Simulation summary

[r2SCAN] radium strontium nitride RaSrN₄ (No. 5): sizes of spin moments (with spin-orbit coupling, N) = 0.24 μB